Computed values

r2SCAN+rVV10//rev-vdW-DF2 gives the reaction HCHO* → HCO* + H* on Ru(0001) precovered with 9.8 CO per nm² (1.02 nm² cell) (remark: the same calculation in rev-vdW-DF2 missed its lab check on clean surfaces' barriers; any barrier to entering the layer is left out) an apparent activation energy relative to the gas-phase reactant of -0.96 eV.
RPBE//rev-vdW-DF2 gives the reaction Al(CH3)3* → Al(CH3)2* + CH3* on Al-terminated RuAl(100) precovered with 2.5 (EtCp) per nm² (slab cell with a surface area of 1.61 nm²) (remark: the barrier may be far too high, as the path may not begin at the reactant's lowest pose; the saddle has no imaginary mode on a rigid slab; the layer rearranges into a higher form than its reference, and a lower one may exist; the search may have missed a lower arrangement of the layer; any barrier to entering the layer is left out) an apparent activation energy relative to the gas-phase reactant of 2.20 eV.
r2SCAN+rVV10//rev-vdW-DF2 gives the reaction Cu(P(CH3)3)(acac)* → Cu(CH3C(O)CHC(CH2)O)(P(CH3)3)* + H* on Al-terminated θ-CuAl2(001) precovered with 21.9 Cu per nm² (1.83 nm² cell, acac: acetylacetonate) (remark: the same calculation in rev-vdW-DF2 missed its lab check on clean surfaces' barriers; the surface itself rearranges; counts from the reactant's rearranged layer; the top may be too high, as its layer is in a higher form than the reactant's; the layer is metastable) an apparent activation energy relative to the gas-phase reactant of -2.53 eV.
rev-vdW-DF2 gives the reaction AlH3(N(CH3)3)* → AlH2(N(CH3)3)* + H* on Al-terminated Al3Ti(110) precovered with 15.0 F per nm² (slab cell with a surface area of 1.4 nm²) (remark: this method missed its lab check on clean surfaces' barriers; the layer has a lower arrangement that the search missed; the barrier may be far too high, as the path may not begin at the reactant's lowest pose; the surface itself rearranges; counts from the reactant's rearranged layer; the top may be too high, as its layer is in a higher form than the reactant's; may include a further rebuilding of the surface; any barrier to entering the layer is left out) an apparent activation energy relative to the gas-phase reactant of 0.16 eV.
r2SCAN+rVV10//rev-vdW-DF2 predicts that the reaction Ir(EtCp)(cod)* → Ir(cod)* + (EtCp)* on Ir(111) precovered with 3.7 CO per nm² (1.61 nm² cell, cod: 1,5-cyclooctadiene) (remark: the same calculation in rev-vdW-DF2 missed its lab check on clean surfaces' barriers; the barrier may be too high, as the path starts above the reactants' lowest state; any barrier to entering the layer is left out; DFT didn't follow the whole path) has an apparent activation energy relative to the gas-phase reactant of -0.58 eV.
RPBE//rev-vdW-DF2 gives Co(CO)3(NO)(a) → Co(CO)2(NO)(a) + CO(a), CoSi2(110), Co/Si termination (remark: the barrier may be far too high, as the path may not begin at the reactant's lowest pose; it probably has a faster way to split; the saddle is mainly another motion than the bond's breaking) an apparent activation energy relative to the gas-phase reactant of -0.21 eV.
r2SCAN+rVV10//rev-vdW-DF2 gives Si2Cl6* dissociation to 2 SiCl3* on CoSi(100) (mixed Co/Si termination) with a CH2CHCH2 coverage of 2.6 nm⁻² (slab cell with a surface area of 1.17 nm²) (remark: the same calculation in rev-vdW-DF2 missed its lab check on clean surfaces' barriers; the slab's lower magnetic state isn't used) an apparent activation energy relative to the gas-phase reactant of 0.06 eV and a ΔE_TS relative to the clean surface (gas-phase reference for both) of 1.57 eV.
r2SCAN+rVV10//rev-vdW-DF2 gives the reaction MoH2Cp2* → MoHCp2* + H* on Mo(110) precovered with 11.4 O per nm² (slab cell with a surface area of 1.75 nm²) (remark: the same calculation in rev-vdW-DF2 missed its lab check on clean surfaces' barriers; the layer has a lower arrangement that the search missed; the barrier may be far too high, as the path may not begin at the reactant's lowest pose; the layer rearranges into a higher form than its reference, and a lower one may exist; only an estimate, as no saddle converged) an apparent activation energy relative to the gas-phase reactant of -1.90 eV and a ΔE_TS relative to the clean surface (gas-phase reference for both) of 2.98 eV.
r2SCAN+rVV10//rev-vdW-DF2 gives the reaction Rh(CH2CHCHCH2)(Cp)* → Rh(CH2CHCHCH2)* + (Cp)* on Rh(100) (remark: the same calculation in rev-vdW-DF2 missed its lab check; it probably has a faster way to split) an apparent activation energy relative to the gas-phase reactant of -3.91 eV.
optB88-vdW//rev-vdW-DF2 gives the reaction Al(EtCp)Cl2* → AlCl2* + (EtCp)* on Al-terminated NiAl(100) (remark: the same calculation in rev-vdW-DF2 missed its lab check) an apparent activation energy relative to the gas-phase reactant of -3.35 eV.
r2SCAN+rVV10//rev-vdW-DF2 gives the reaction TiBr4* → TiBr3* + Br* on Si-terminated C54-TiSi2(111) precovered with 5.9 I per nm² (1.36 nm² cell) (remark: the same calculation in rev-vdW-DF2 missed its lab check on clean surfaces' barriers; the layer has a lower arrangement that the search missed; the layer rearranges into a higher form than its reference, and a lower one may exist; any barrier to entering the layer is left out; only an estimate, as no saddle converged) an apparent activation energy relative to the gas-phase reactant of -0.20 eV.
optB88-vdW//rev-vdW-DF2 predicts that AlCl3* → AlCl2* + Cl* on F-precovered Al/Rh-terminated RhAl(110) (11.9 F/nm²) (slab cell with a surface area of 1.01 nm²) (remark: the same calculation in rev-vdW-DF2 missed its lab check on clean surfaces' barriers; the surface itself rearranges; counts from the reactant's rearranged layer; may include a further rebuilding of the surface; any barrier to entering the layer is left out) has an apparent activation energy relative to the gas-phase reactant of -1.71 eV.
optB88-vdW//rev-vdW-DF2 gives the reaction Cu(hfac)(cod)* → Cu(CF3C(O)CC(CF3)O)(cod)* + H* on Al/Cu-terminated η2-CuAl(001) (axes b < c < a) (cod: 1,5-cyclooctadiene, hfac: hexafluoroacetylacetonate) (remark: the same calculation in rev-vdW-DF2 missed its lab check; it probably has a faster way to split) an apparent activation energy relative to the gas-phase reactant of -1.10 eV.
rev-vdW-DF2 predicts that the dissociation of surface-bound SiI3OCH(CH2N(CH3)2)(CH3) into surface-bound SiI2OCH(CH2N(CH3)2)(CH3) and I on Ni/Si-terminated NiSi(010) (axes b < a < c) (remark: this method missed its lab check; it probably has a faster way to split) has an apparent activation energy relative to the gas-phase reactant of -1.62 eV.
RPBE//rev-vdW-DF2 predicts that the reaction TaF5* → TaF4* + F* on Si-terminated TaSi2(10-12) precovered with 6.5 CH3 per nm² (1.53 nm² cell) (remark: the surface itself rearranges; the layer rearranges into a higher form than its reference, and a lower one may exist; getting through the layer probably has a higher barrier) has an apparent activation energy relative to the gas-phase reactant of 1.71 eV.
r2SCAN+rVV10//rev-vdW-DF2 gives the surface reaction CO2* → CO* + O* over Si-terminated Mo3Si(110) with a preadsorbed O density of 17.0 per nm² (slab cell with a surface area of 1.35 nm²) (remark: the same calculation in rev-vdW-DF2 missed its lab check on clean surfaces' barriers; the layer has a lower arrangement that the search missed; the surface itself rearranges; counts from the reactant's rearranged layer; the top may be too high, as its layer is in a higher form than the reactant's; the search may have missed a lower arrangement of the layer; may include a further rebuilding of the surface) an apparent activation energy relative to the gas-phase reactant of 1.41 eV.
r2SCAN+rVV10//rev-vdW-DF2 predicts that the reaction Ru(CO)4* → Ru(CO)3* + CO* on Ru/Si-terminated CsCl-type RuSi(110) precovered with 14.4 Si per nm² (0.97 nm² cell) (remark: the same calculation in rev-vdW-DF2 missed its lab check on clean surfaces' barriers) has an apparent activation energy relative to the gas-phase reactant of -2.14 eV.
RPBE//rev-vdW-DF2 gives SiCl4* dissociation to SiCl3* + Cl* on the (111) face of Si-terminated NiSi2 carrying 1.7 PF3 per nm² (slab cell with a surface area of 1.15 nm²) (remark: any barrier to entering the layer is left out; only an estimate, as no saddle converged) an apparent activation energy relative to the gas-phase reactant of 1.11 eV.
r2SCAN+rVV10//rev-vdW-DF2 gives the reaction Ti(N(CH3)2)2Cl2* → Ti(N(CH3)2)2Cl* + Cl* on Al-terminated γ-TiAl(110) precovered with 7.3 CH3 per nm² (slab cell with a surface area of 1.37 nm²) (remark: the same calculation in rev-vdW-DF2 missed its lab check on clean surfaces' barriers; the barrier may be far too high, as the path may not begin at the reactant's lowest pose; the surface itself rearranges; counts from the reactant's rearranged layer; any barrier to entering the layer is left out; the slab's lower magnetic state isn't used) an apparent activation energy relative to the gas-phase reactant of -0.02 eV.
RPBE//rev-vdW-DF2 gives H loss from Si2H6* to give SiH3SiH2* and H* on the Si-terminated (112) facet of tetragonal-phase WSi2 already carrying 8.0 Cl adatoms per nm² (slab cell with a surface area of 1.24 nm²) (remark: the layer has a lower arrangement that the search missed; the saddle has no imaginary mode on a rigid slab; the surface itself rearranges; may include a further rebuilding of the surface; any barrier to entering the layer is left out) an apparent activation energy relative to the gas-phase reactant of 1.74 eV.
rev-vdW-DF2 predicts that the reaction NiCp(NO)* → Ni(NO)* + (Cp)* on Ni-terminated δ-Ni2Si(100) (axes b < a < c) precovered with 7.6 H per nm² (1.05 nm² cell) (remark: this method missed its lab check on clean surfaces' barriers; the barrier may be too high, as the path starts above the reactants' lowest state; the layer rearranges into a higher form than its reference, and a lower one may exist) has an apparent activation energy relative to the gas-phase reactant of -0.82 eV.
RPBE//rev-vdW-DF2 gives the dissociation of adsorbed CH3Cl into adsorbed CH3 and Cl on Cu(111) an apparent activation energy relative to the gas-phase reactant of 1.05 eV.
optB88-vdW//rev-vdW-DF2 gives the reaction ScCp2Cl* → ScCpCl* + (Cp)* on Al/Sc-terminated Al3Sc(111) precovered with 10.3 H per nm² (slab cell with a surface area of 2.03 nm²) (remark: the same calculation in rev-vdW-DF2 missed its lab check on clean surfaces' barriers; any barrier to entering the layer is left out; DFT didn't follow the whole path) an apparent activation energy relative to the gas-phase reactant of -0.36 eV.
r2SCAN+rVV10//rev-vdW-DF2 gives H loss from Si2H6* to give SiH3SiH2* and H* on the Si-terminated (112) facet of tetragonal-phase MoSi2 already carrying 16.9 F adatoms per nm² (slab cell with a surface area of 1.24 nm²) (remark: the same calculation in rev-vdW-DF2 missed its lab check on clean surfaces' barriers; the layer has a lower arrangement that the search missed; the surface itself rearranges; the layer rearranges into a higher form than its reference, and a lower one may exist; may include a further rebuilding of the surface) an apparent activation energy relative to the gas-phase reactant of 0.79 eV and a ΔE_TS relative to the clean surface (gas-phase reference for both) of 0.74 eV.
RPBE//rev-vdW-DF2 predicts that the reaction Pt(CH3)3(Cp)* → Pt(CH3)2(Cp)* + CH3* on Si-terminated PtSi(011) (axes b < a < c) precovered with 2.5 H per nm² (slab cell with a surface area of 1.58 nm²) (remark: any barrier to entering the layer is left out; only an estimate, as no saddle converged) has an apparent activation energy relative to the gas-phase reactant of 0.82 eV.